Benchmark for Bi4GeTe7 (P-3m1)

Density: calculated: rVV10 7.169 g/cm³; r2SCAN+rVV10 7.44 g/cm³; optB86b-vdW 7.49 g/cm³; HSE06+D3 8 g/cm³; vdW-DF-cx 7.66 g/cm³; r2SCAN+D4 7.36 g/cm³; r²SCAN 7.16 g/cm³; rev-vdW-DF2 7.476 g/cm³ | measured: 7.61 g/cm³ (hexagonal); 7.638 g/cm³ (trigonal, calculated from lattice parameters)